Simulation summary

- Mo4Se5Te3 [P1, #1], point defect P_Te (site 1 of 3), sublattice concentration 1/6: HSE06+D3(BJ) (remark: doubtful: it includes the strain energy of another functional's geometry) substitutional energy 0.7 eV
- BeHg4Te5 [Cm], (010) surface, 8.9 Å film: HSEsol calculated band gap 1.5 eV
- TiNbMnRu intermetallic [P4mm, #99], (1 1 0)-oriented surface, 10.7 Å slab: r2SCAN E_vac − EF 4.5 eV
- La6P3As2Bi [P-1, #2], neutral point defect As_i, 36-atom supercell, elemental reference states: r2SCAN E_form 1.5 eV
- Ta3TeI7 [P63mc], Se substituting for I (site 2 of 3), 1 in 28: MS0 (remark: doubtful) calculated largest energy gap near the Fermi level 0.336 eV
- cesium strontium manganese bromide Cs2SrMnBr6 [P-3m1, #164], neutral point defect Mn_i, 30-atom supercell, elemental reference states: PBEsol E_form 2.8 eV
- TiPdNi4 intermetallic [F-43m, #216], neutral point defect Ti_Pd, 24-atom supercell, elemental reference states: PBEsol E_form -0.9 eV
- Mn2FePdNi8 intermetallic [Amm2, #38]: r2SCAN+rVV10 average DOS within approximately ±0.4 eV of the Fermi level 0.523 states/eV per atom, spin polarization near the Fermi level -38.04 %, largest atomic spin magnetic moment 3.759 Bohr magnetons
- NbW2Mo4 intermetallic [I4mm, #107]: PBEsol average DOS within approximately ±0.2 eV of the Fermi level 0.426 states/eV per atom
- Hg2SeTe [Pmn2_1, #31], (1 0 0)-oriented surface, 6.7 Å slab: PBEsol surface energy γ 0.2 J/m^2
- Al5Cu2NiCoRu [Amm2, #38]: optB88-vdW magnetic moment 0.0 μ_B/atom
- HfZr3Ti4Pd4 [I4mm]: PBEsol average DOS within approximately ±0.4 eV of the Fermi level 0.776 states/eV per atom, energy of mixing ΔE_mix (reference states: ZrTiPd and HfTiPd, both in space group P4/mmm) -0.275 meV atom⁻¹